First-principles data

* Ga5As4Sb (Imm2), +0.5% biaxial strain in the (010) plane: GGA-PBEsol volume 24 Å³/atom
* Cu2FeSiTe4 (Fmm2), biaxially strained by +1.6% in the (001) plane: GGA-PBEsol volume 26 Å³/atom